First-principles data

Within r2SCAN+rVV10, a surface O atom (bonded to 2 Hf, and to B of the adsorbate; 0.2 Å below the adsorbate-free surface's top heavy atom) beside intact adsorbed BF3 on F-terminated monoclinic HfO2(001) (7.6 bridging F/nm²) (θ = 0.95 nm⁻²) (remark: one of several forms of this termination; the surface is metastable, as it has a lower form) is found to have a shortest O–Hf bond length of 2.03 Å, an O-Hf bond length (max) of 2.14 Å and a distance from surface O to the bonded B atom of the adsorbate of 1.47 Å.
Within r2SCAN+rVV10, the band of the bend of OH bonded to two Zn (the lower in wavenumber of 2 such; one mode per cell) at the reacting site after the step O-H* + Si(OEt)4 → O-Si(OEt)3* + EtOH on a-InGaZnO4 (6.9 OH/nm²) (lateral cell size 1.2 nm²) (remark: such values missed their lab check in r2SCAN+rVV10; one small patch, and a learned potential made the glass; the product may have lower forms) is found to have a harmonic wavenumber of 834 cm^-1 and a harmonic band position after H → D exchange of 604 cm^-1.
the surface reaction AlH(CH3)2I* → Al(CH3)2I* + H* over θ-CuAl2(101) (Al/Cu termination) was studied in rev-vdW-DF2 (remark: this method puts whole depositions too far uphill; a bond is so stretched that an adsorbate may be little more than its pieces; an adsorbate has partly split), where its reaction energy with each species adsorbed separately equals 0.01 eV.
An O atom (neighbours Ga at 1.89 Å (which has 4 O), Ga at 1.91 Å (5 O), Ga at 1.98 Å (5 O), Zn at 2.12 Å (4 O); 3.74 Å from the defect) at an O vacancy (charge +2; the missing O was bonded to 2 Ga and 1 Zn; nearest metals Zn at 2.2 Å, Ga at 2.9 Å, Ga at 3.4 Å, Ga at 3.4 Å and Zn at 3.4 Å) in amorphous GaZnO_x (Ga/Zn = 2/1) (spectrum broadened by 1 eV, photon energies calibrated using the experimental ZnO peak) was studied in r2SCAN with half a core hole (remark: not checked against measurements; a learned potential made the glass; includes a lasting rearrangement of the glass), where its peak absorption cross section at the oxygen K edge (1st peak out of 2) equals 1.39 Mb and its peak absorption cross section at the oxygen K edge (2nd peak out of 2) equals 0.85 Mb.
Within BEEF-vdW on rev-vdW-DF2 geometries, an ordered monolayer of the phosphonic acid C8H19O3P (R-PO(OH)2 → RPO3H* + H*, R = octyl, H* on a surface anion) on uncoated beta-Ga2O3(010) (surface density 1.46 molecules per nm², 1 in each cell) (remark: this kind of calculation missed its lab check; such changes were mostly too negative; protons moved, so the layer isn't quite the equation's product) is found to have a ΔWF upon coating (vacuum-level offset, band bending not included) of -0.61 eV.
Within HSE06 on r2SCAN geometries, a Zn atom (bonded to 4 O; 2.62 Å from the defect) at interstitial H (charge -1; as a hydroxyl; nearest metals Ga at 2.4 Å, In at 2.5 Å, Ga at 2.5 Å, Zn at 2.6 Å and Zn at 2.6 Å) in In-Ga-Zn oxide (amorphous, 5:1:6 metal atomic ratio) (remark: such values missed their lab check; a learned potential made the glass; it may ionize in a larger cell; metals trap two of the electrons, and in HSE06 such forms are almost never as stable as charge +1; includes a lasting rearrangement of the glass) is found to have a C_Q (e²qQ/h) of ⁶⁷Zn of -5.6 MHz.
Within DD-PBE0, O interstitial in amorphous Ga-Zn-O (Ga:Zn = 1:1) (Fermi level at the conduction band edge, relative to ½O2) (remark: a learned potential made the glass; not checked against measurements, and a related check on crystals missed) is found to have a standard deviation of the defect formation energy across sites (q = 0) of 0.20 eV and a standard deviation of the defect formation energy across sites (q = -2) of 0.46 eV.
P on Ga's site in zinc-blende GaP (space group F-43m) (charge -1, spin 1/2, about C3v symmetry, nucleus: Ga with 4 P at 2.35 to 2.37 Å, 3.11 Å from the atom with the most spin, mean of 3 alike) was studied in r2SCAN on HSE06 geometries, where its N↑ − N↓ in the atom's Voronoi cell equals 0.004 electrons.
Within HSE06, the C(Al)–Si(Al) complex in α-Al2O3 (space group No. 167) (charge +1, spin 1/2, about C3 symmetry, nucleus: Al with 6 O at 1.80 to 2.14 Å, 3.12 Å from the atom with the most spin, mean of 3 alike) is found to have a ²⁷Al CQ of 6.59 MHz, an electric field gradient asymmetry parameter of 0.28, a N↑ − N↓ in the atom's Voronoi cell of 0.007 electrons, a s contribution to the site's PAW-sphere spin magnetisation of 0.002 electrons, a PAW-sphere p spin population of the atom of 0.002 electrons and an integrated d spin density inside the atomic PAW sphere of 0.001 electrons.
Within r2SCAN+rVV10, initially bare anatase TiO2(001), after replacing 3.1 O per nm² by 2 F each (1.28 nm² cell) (remark: the starting surface has a lower form) is found to have an initial-state mean Bader charge of the surface titanium atoms that go on to bond 1 added F of 2.29 e, a mean QTAIM (Bader) atomic charge of surface Ti in the modified surface, 1 added F attached of 2.34 e, an average initial length of the Ti–O back bonds left unbroken by the modification, for surface Ti atoms that bond to 1 added F of 1.930 Å and an avg. Ti-O back bond length, modified surface, intact bonds, surface Ti with 1 added F of 1.917 Å.
Within rev-vdW-DF2, atomic H adsorbed on Ni/Si-terminated NiSi(111) precovered with 1.3 iPr-amd per nm² (1.54 nm² cell, iPr-amd: N,N'-diisopropylacetamidinate) (remark: this method missed its lab check on clean surfaces; the clean surface's cell may differ in width) is found to have a weakening of adsorption relative to the clean surface (positive if weaker) of 0.04 eV.
Within PBEsol ΔSCF on r2SCAN+rVV10 geometries, a surface Ir atom (bonded to 9 Ir, and to Al of the adsorbate; level with the adsorbate-free surface's top heavy atom) beside the adsorbed product of the step AlHMe2 → AlMe2* + H* on bare (111)-oriented iridium surface (θ = 0.98 nm⁻²) (remark: its lab check passed, but had no case like this; the product may have lower forms) is found to have a BE(Ir 4f7/2) relative to the Fermi edge with single-line experimental calibration of 60.31 eV and a ΔEB(Ir 4f7/2) relative to the substrate line of -0.49 eV.
Within PBEsol, Ta_4 adsorbed on TMS-functionalized α-cristobalite SiO2(101) (2.4 O-TMS and 2.4 OH groups per nm²) (lowest-energy structure found, unreacted with the surface) (remark: the same calculation in r2SCAN+rVV10 missed its lab check; may include a change of the surface itself; an atom lies within the surface; rests on an intact structure that is metastable against reacting with the surface; the flat form isn't level) is found to have an E_form per atom (vs. bulk metal) of 3.74 eV and a cluster binding energy per atom with respect to atoms in vacuum (> 0 if bound) of 5.19 eV.
The point defect Fe(Si) in zincblende Si0.5Ge0.5 (ordered alloy, q = -1, S = 5/2, near-Td) was studied in r2SCAN on HSE06 geometries (remark: the ground state is unsure), where its total spin-up minus spin-down population of the Fe atoms equals 3.72 electrons, its total spin-up minus spin-down population of the Ge atoms equals 0.74 electrons and its total spin-up minus spin-down population of the Si atoms equals 0.54 electrons.
Within r2SCAN+rVV10, bare SrO-terminated tetragonal SrTiO3(001) after adsorption of 5.0 HBr per nm² (lateral cell area of 1.21 nm²) (remark: a rebuilt layer, which a real surface needn't reach) is found to have an energy of the highest occupied electronic state in the slab's upper half, with the vacuum level at zero of -6.66 eV and a LUMO energy of the top half of the slab with respect to the vacuum level of -4.29 eV.
Within r2SCAN on HSE06 geometries, W on Hf's site next to a vacancy of O in HfZrO4 (space group Pc) (polar orthorhombic phase, Hf and Zr in alternate (001) planes, charge -1, spin 1/2, on the O site with 1 Hf and 2 Zr at a mean 2.11 Å, about C1 symmetry, nucleus: Zr with 6 O at 2.15 to 2.40 Å and 1 W at 2.81 Å, 2.81 Å from the atom with the most spin) (remark: hardly checked against measurements for such a metal; this charge is never the stable one; the ground state is unsure; the isotropic part lacks core polarization; in a test radical the isotropic part was over 25% off the all-electron value) is found to have an axial hyperfine parameter b of ⁹¹Zr (defined by A∥ = a + 2b) of 1.72 MHz.